Calculated properties

BiCo₃O₈ in C2/m, no. 12
functional: r2SCAN+U
mean Bader atomic volume of bismuth: 14.8 Å3
mean Bader atomic volume of cobalt: 6.8 Å3
mean Bader atomic volume of oxygen: 13.1 Å3

Ta₂NbSb in P4₂/mmc, no. 131
functional: r²SCAN
mean Bader atomic volume of tantalum: 17.3 Å3
mean Bader atomic volume of niobium: 16.2 Å3
mean Bader atomic volume of antimony: 22.5 Å3

CaY in R3̄m, no. 166
functional: r²SCAN
mean Bader atomic volume of calcium: 25.5 Å3
mean Bader atomic volume of yttrium: 49.3 Å3

ScHfSn₄ in Amm2, no. 38
functional: r²SCAN
mean Bader atomic volume of scandium: 12.7 Å3
mean Bader atomic volume of hafnium: 17.3 Å3
mean Bader atomic volume of tin: 27.1 Å3